First-principles data

Formula; Space group; System; Theory; Remark; Result; measured
Ba5La; P4/mmm; -; PBEsol; -; atomic volume 52.4 Å^3/atom; -
SiC; Imm2; (001) plane strained biaxially by +3%; SCAN0; -; calculated smallest valence-to-conduction band gap at the same k-point 3.268 eV; unstrained SiC (cubic, F-43m): smallest direct gap = 6.0 eV (300 K)
Pt3Al; I4/mcm; -; EAM (force field); doubtful; atomic volume 15.0 Å^3/atom; -
Ga9NAs8; P31m; (10-10) plane strained biaxially by +1.6%; LDA; -; calculated bandgap energy 0.00 eV; -